## (11-20)-oriented rhombohedral Co2NiAl4 surface in R3m, 5.4 Å thick film
AM05 results
density of electronic states g(E) within roughly 0.2 eV on either side of the Fermi level: 0.973 states/eV per atom
electron spin polarization in an energy window around EF: -36.32 %
largest atomic spin magnetic moment: 1.225 Bohr magnetons